Computed values

Ag1 S4 Si1 Y1 (P21/m) | r²SCAN | density 3.70 g/cm³
Ho(C2O4)F·4H2O (C2/c) | r2SCAN+rVV10 | density 2.76 g/cm³
Be1 F3 H4 N1 (P21/c) | r2SCAN+rVV10 | density 1.76 g/cm³
Cu2 Sb3 (R-3c) | r²SCAN | density 7.58 g/cm³
Y3Co11B4 (P6/mmm) | r²SCAN | density 7.49 g/cm³
Fe3 Mo1 O12 Sr4 (P4/mmm) | r2SCAN+U | density 5.55 g/cm³
Pt3 Y5 (P63/mcm) | r²SCAN | density 8.94 g/cm³
Ba2 Sb1 Se5 Te1 (Cmc21) | r2SCAN+rVV10 | density 5.42 g/cm³